With DFT-r2SCAN, we obtain for Cs2Hg3Sn2 [I2_13] a computed electronic band gap of 0.20 eV.
With DFT-r2SCAN, we obtain for Fe2NiPt [P4/mmm] a ΔEf of -0.19 eV atom⁻¹.